DFT results

Q: What does r2SCAN+U give for Cr4Ti2O9 in Cc?
A: The magnetic moment is 0.00 μB/atom.

Task: estimate the DFT (r2SCAN) result for La2Fe2Te5 in Cmc2_1.
Answer: magnetic moment 0.00 μB/atom

Q: What does DFT-PBEsol give for Mn2AlB2 MAB phase in Cmmm?
A: The magnetic moment is 0.00 μB/atom.

Q: What does hybrid DFT (HSE06) give for RbInW2O8 in P-3m1?
A: The magnetic moment is 0.00 μB/atom.

Task: estimate the OFR2 result for FeCoNi3 in Cmcm.
Answer: magnetic moment 1.28 μB/atom

Q: What does DFT (r2SCAN) give for La4In4O11 in P1?
A: The magnetic moment is 0.00 μB/atom.

Task: estimate the DFT (r2SCAN) result for Ni3PtSi4 in P2_1/m.
Answer: magnetic moment 0.00 μB/atom

Task: estimate the r2SCAN+D4 result for Ge2Se3 in R-3m.
Answer: magnetic moment 0.00 μB/atom

Q: What does r2SCAN+rVV10 give for half-Heusler ScNiSb in F-43m?
A: The magnetic moment is 0.00 μB/atom.

Q: What does DFT (r2SCAN) give for LiCuGe in P-6m2?
A: The magnetic moment is 0.00 μB/atom.

Q: What does hybrid DFT (HSE06) give for MgCd2O3 in P-3m1?
A: The magnetic moment is 0.00 μB/atom.

Q: What does DFT (r2SCAN) give for Sc2Mo in C2/m?
A: The magnetic moment is 0.00 μB/atom.